| crystal | system | functional | remark | valence band maximum relative to the vacuum above (at Γ) [eV] | share of the valence band maximum on layer 1 from the bottom [%] | share of the valence band maximum on layer 2 from the bottom [%] | share of the valence band maximum on layer 3 from the bottom [%] | share of the valence band maximum on layer 4 from the bottom [%] | share of the valence band maximum on layer 5 from the bottom [%] |
|---|---|---|---|---|---|---|---|---|---|
| few-layer WSe2 (N = 6, stacking order AbA BcB AbA BcB AbA BcB) | sites lettered from the bottom, anions in capitals | HSE06 on r2SCAN+rVV10 geometries | not checked against measurements | -5.245 | 4 | 18 | 29 | 31 | 16 |